First-principles data

Within r²SCAN, a defect pair of a silicon vacancy and oxygen at an interstitial site (V_{Si}–O_{i}) in 4H-SiC [#186] (k-type Si site, M = 1 μB (q = -1), M = 0 μB (q = -2), metastable structure at q = -1) (remark: the same atoms are lower as another defect; this method missed its lab check) is found to have a (-/2-) thermodynamic transition level above the valence band edge of 2.26 eV and a (-/2-) thermodynamic transition level below the conduction band edge of 0.35 eV. Within rev-vdW-DF2, the band of the symmetric C-F stretch of CF bonded to C and two F (mixed with the skeletal bend at C bonded to C and two O; C-C stretch of C bonded to C and two O; one mode per cell) at the reacting site after the step OH* + CF3COOH → O2CCF3* + H2O on HfO2(-111) (monoclinic, hydroxylated, terminal OH 2.3/nm², bridging OH 2.3/nm²) (1.3 nm² supercell) (remark: not checked against measurements; the product may have lower forms) is found to have a per-cell infrared absorption intensity for light polarized normal to the surface of 16 km/mol. Within HSE06 ΔSCF on r2SCAN+rVV10 geometries, a surface Al atom (bonded to 3 N; 2.0 Å below the adsorbate-free surface's top heavy atom) beside intact adsorbed SiH2Cl2 on partially F-terminated AlN(0001) (three F to every four top Al atoms) (coverage = 1.00/nm2) (remark: its lab check passed, but had no case like this; the slab has an unscreened polarization field; the slab's own field lowers the top's lines by roughly 0.55 eV against the substrate's; at best metastable, as a reacted form is lower; a bond of the surface opens) is found to have an Al 2p3/2 core-level shift with respect to the substrate line of 0.75 eV. The band of the symmetric In-C stretch of CH3 bonded to In (one mode per cell) at the reacting site after the step Hf-O-H* + InMe3 → Hf-O-InMe2* + CH4 (earlier: HfCl4 binds at O-H and loses Cl as HCl, then H2O replaces the grafted group's Cl with OH, releasing HCl (three times)) on α-cristobalite SiO2(101) surface with 4.9 single silanol groups per nm² (1.6 nm² supercell) was studied in GGA-PBEsol (remark: the product may have lower forms), where its bond length averaged over the stretching bonds equals 2.130 Å. silicon–bromine bond cleavage by HF in aqueous media on a halogen-etched silicon surface modeled as a Si(SiH3)3–Br cluster (microsolvated with 1 extra H2O, 1 mol·L⁻¹ etchant, associative (via adduct)) was studied in PBE0-D3(BJ)/SMD//B3LYP-D4 (remark: this method missed its lab check; the change with temperature is unreliable), where its per-bond log10 TST rate (rate in s⁻¹) for 1 M etchant at T = 80 °C equals 5.5. An In atom (bonded to 6 O; 2.73 Å from the defect) at interstitial H (charge +1; as a hydroxyl; nearest metals Ga at 2.2 Å, In at 2.6 Å, In at 2.6 Å, In at 2.7 Å and In at 2.7 Å) in amorphous oxide of In and Ga in the atomic ratio 3:1 was studied in LAK on r2SCAN geometries (remark: such values missed their lab check, which had only other elements; a learned potential made the glass), where its ¹¹⁵In nuclear quadrupole coupling constant (C_Q) equals -148 MHz. Within r2SCAN+rVV10//rev-vdW-DF2, CH3 adsorbed on Al-terminated RuAl(100) precovered with 2.5 acac per nm² (1.61 nm² cell, acac: acetylacetonate) (remark: the same calculation in rev-vdW-DF2 missed its lab check on clean surfaces; the clean surface's cell may differ in width) is found to have a change in E_ads with respect to the pristine surface (positive = less strongly bound) of 0.01 eV. the acid dissociation [Cd(SO4)(H2O)5] ⇌ [Cd(SO4)(OH)(H2O)3]⁻ + H2O + H⁺ in aqueous solution (ligand, in any protonation state: sulfate) was studied in ωB97M-V/SMD//B3LYP-D4 with 12 explicit outer waters plus a DLPNO-CCSD(T) correction found without them (remark: the same calculation in ωB97M-V/SMD missed its lab check; the method's mean absolute error on like measurements is 1.9 log units), where its acid ionization constant (pK_a) at 25 °C equals 11.7. The O atom (of those within 4 Å) whose 1s level changes most at an O vacancy holding one H (charge +1) in amorphous oxide of In and Zn in the atomic ratio 1:3 was studied in r²SCAN (remark: such values missed their lab check; a learned potential made the glass; some sites aren't minima in HSE06; some sites include a lasting rearrangement of the glass), where its mean magnitude of the ¹⁷O quadrupolar coupling constant C_Q over 21 sites equals 2.89 MHz, its unsigned ¹⁷O QCC (C_Q), min. over 21 sites equals 1.16 MHz, its largest absolute ¹⁷O quadrupole coupling constant C_Q among 21 sites equals 5.04 MHz, its ¹⁷O C_Q magnitude std. dev. (1σ, 21 sites) equals 1.00 MHz, its ¹⁷O NMR quadrupolar coupling magnitude abs(C_Q), averaged over the 4 sites with 2 O–In and 2 O–Zn bonds each equals 3.44 MHz and its ¹⁷O NMR quadrupolar coupling magnitude abs(C_Q), averaged over the 10 sites with 1 O–In and 3 O–Zn bonds each equals 2.80 MHz. Interstitial W in InAl3As4 [P-43m] (an ordered alloy) was studied in HSE (remark: a lower state may be missing; spin-orbit coupling matters here, and is left out; less sure for a partly filled d or f shell; this method missed its lab check), where its (2+/+) thermodynamic transition level above the valence band edge equals 0.61 eV, its (2+/+) thermodynamic transition level below the conduction band edge equals 1.54 eV, its (+/0) thermodynamic transition level above the valence band edge equals 1.13 eV and its donor ionization energy (+/0) equals 1.02 eV. Within ωB97X-D3(BJ), the MoO2(OH)Br···H2O precursor complex on the gas-phase protolysis pathway to MoO2(OH)2 + HBr (spin singlet) is found to have a molybdenum–bromine distance for the bond that the reaction cleaves of 2.44 Å, a Mo-Br MBO (bond broken on reaction) of 0.93, a hydrogen–oxygen distance for the bond that the reaction cleaves of 0.97 Å, a H-O MBO (bond broken on reaction) of 0.97, a Mo–O distance (bond formed in the reaction) of 2.64 Å and a Mayer bond order (MBO) of the Mo–O bond created during the reaction of 0.20. Within r2SCAN+rVV10, Ta(NtBu)(NEt2)3 adsorbed on a free monolayer of h-BN (molecular adsorption, coverage 0.74 nm⁻²) is found to have a surface distortion energy of 0.01 eV, an adsorbate distortion energy of 0.04 eV, an interaction energy of the deformed adsorbate and surface of -0.95 eV and an E_ads,nl (nonlocal dispersion part of the adsorption energy) of -0.74 eV. A C atom (in C6H14NSi; bonded to H, N and 2 C; one of 2 alike) of reacted SiH3(NiPr2) (split into C6H14NSi (on Ta) and 3 × H (on Ta)) on adsorbate-free Ta (110) facet (coverage = 0.81/nm2) was studied in r2SCAN ΔSCF on r2SCAN+rVV10 geometries (remark: its lab check passed, but had no case like this; other products may be lower; a charge-transfer final state, so the main line may lie higher), where its EB(C 1s) (EF = 0, calibrated to one experimental line) equals 285.29 eV. The reaction Si-O + H2 → Si-H + H-O of one molecule with one Si-O bond in amorphous SiO_x (x = 1.5) in a supercell of composition Si44O66 (at one 1.65 Å bond picked for a low product, with the attacked Si bonded to 2 O and 2 Si, and the leaving O to 2 Si at an angle of 153° to the bond) was studied in r2SCAN+rVV10 (remark: barely checked against measurements; the glass is a bond-switching model; probably about 0.2 eV too low, to judge by coupled cluster on molecules), where its transition-state energy relative to the gas-phase molecule and pristine glass equals 2.03 eV and its activation energy relative to the molecule's lowest-energy state next to the bond equals 1.99 eV. A Si atom (bonded to 3 C and Cl) of gaseous chlorotrimethylsilane (SiMe3Cl) (isolated molecule) was studied in all-electron r2SCAN ΔSCF on r2SCAN+rVV10 geometries, where its Si 2p3/2 binding energy shift relative to Si bonded to 4 H in gas-phase SiH4 equals -0.29 eV. the product complex of the gas-phase ligand exchange Sn(N(CH3)2)4 + AlCl3 → Sn(N(CH3)2)3Cl + Al(N(CH3)2)Cl2 (spin singlet) was studied in ωB97X-D3(BJ), where its entropy change from the isolated reactants at 298 K and 1 bar equals -214.2 J/(mol K), its r_N–Al (extra reactant–reactant bond) equals 1.92 Å, its N–Al Mayer BO (additional inter-reactant bond) equals 0.71 and its Hirshfeld charge of the first reactant fragment equals 0.31 e. Within LAK ΔSCF on r2SCAN geometries, an O atom (neighbours Ga at 1.85 Å (which has 4 O), Zn at 1.97 Å (4 O), Zn at 2.10 Å (4 O), In at 2.24 Å (6 O); 3.59 Å from the defect) at an O vacancy (charge 0; the missing O was bonded to 2 In and 2 Zn; nearest metals In at 1.8 Å, In at 1.9 Å, Zn at 2.0 Å, Zn at 2.6 Å and Ga at 3.7 Å) in a-InGaZnO (In:Ga:Zn = 5:1:6) (remark: not checked against measurements; a learned potential made the glass) is found to have a XPS chemical shift ΔEb of the O 1s level relative to its mean in the defect-free film of 0.76 eV. Within GGA-PBEsol, the band of the bend of SiH bonded to two Ge and Si (mixed with the bend of SiH bonded to three Ge; the higher in wavenumber of 2 such; one mode per cell) at the reacting site before the step H* + H* → H2(g) (at neighbouring atoms of two dimers in one row (Si-H and Si-H)) on otherwise clean Si0.25Ge0.75(001)-2×1 (2.5 nm² cell) (remark: not checked against measurements) is found to have a per-cell infrared absorption intensity for light polarized normal to the surface of 0.0 km/mol. Within r2SCAN ΔSCF on HSE06 geometries, an O atom (bonded to 1 H at 0.98 Å and 2 Al at 1.86 to 1.93 Å; bonded to the added H; 2.3 Å into the amorphous Al2O3 from the interface) at an O vacancy with added 2 H (charge +2; 1.0 Å into the amorphous Al2O3 from the interface) in a stack of Al2O3-covered Si(001) (remark: atoms' shifts narrowly missed their lab check; one small model of the interface; includes a wider rearrangement of the stack; the passivant doesn't stay bonded at the defect) is found to have an O 1s core-level shift relative to the same atom in the defect-free structure of 2.54 eV. a single Bi adatom on bare W-terminated WC(0001) (unreacted with the surface) was studied in RPBE (remark: the same calculation in r2SCAN+rVV10 missed its lab check), where its energy released on adsorbing a free atom from vacuum (positive if exothermic) equals 3.48 eV. one O atom on free-standing monolayer 1H-MoS2 with a double S vacancy spanning both faces at minimum separation was studied in RPBE-D3(0) on r2SCAN+rVV10 geometries (remark: r2SCAN+rVV10 missed the one such barrier measured; bonds of the sheet break open; partly strain, at r2SCAN+rVV10's lattice constant), where its relative energy ΔE at the permeation TS (vs. free atom) equals -5.34 eV, its energy of the penetration transition state referenced to ½ O2 equals -2.46 eV and its transition-state energy for passing through, relative to an adatom on the pristine sheet equals -1.93 eV. Within ωB97M-V//ωB97X-D3(BJ), the bimolecular gas-phase exchange ZrCl4 + GeH4 → ZrHCl3 + GeH3Cl (remark: not checked against measurements) is found to have an enthalpy of reaction at 298 K of 129.2 kJ/mol, a ΔrG(100 °C, 1 bar) of 118.3 kJ/mol, a ΔrG(200 °C, 1 bar) of 115.1 kJ/mol, a ΔrG(300 °C, 1 bar) of 111.8 kJ/mol and a ΔrG(400 °C, 1 bar) of 108.4 kJ/mol. Within r²SCAN, an O atom (bonded to 1 In and 2 Ga; 2.96 Å from the defect) at an O vacancy (charge +2; the missing O was bonded to 1 In and 2 Ga; nearest metals Ga at 2.0 Å, Ga at 2.1 Å, In at 2.2 Å, Ga at 3.3 Å and Ga at 3.5 Å) in amorphous In-Ga oxide (In:Ga = 1:2) (remark: not checked against measurements; a learned potential made the glass; without the cell's charged background, about 0.2 eV higher per unit of positive charge; with the core hole its sign may differ) is found to have an initial-state contribution to the O 1s binding energy shift from the average over O atoms in the defect-free film of 0.58 eV and an initial-state ΔBE(O 1s) vs. the same atom without the defect of 0.25 eV. Within transition-state theory on rev-vdW-DF2//r2SCAN+rVV10, the reaction Me* → CH2* + H* (ligand's decomposition on a metal; following CH4 → Me* + H) on Pt(111) surface, no adsorbates or surface termination groups (surface cell area 1.07 nm²) (remark: its electronic state is in doubt) is found to have a log k (base 10, s⁻¹), 100 °C of 3.1, a log k (base 10, s⁻¹), 200 °C of 5.0, a log k (base 10, s⁻¹), 300 °C of 6.2 and a log k (base 10, s⁻¹), 400 °C of 7.0.